DFT results

LaLuY2O6 [No. 156] | RPBE (remark: doubtful: it includes the strain energy of another functional's geometry) | mixing energy relative to LaYO3 and LuYO3 in the P3m1 structure: 23.99 meV per atom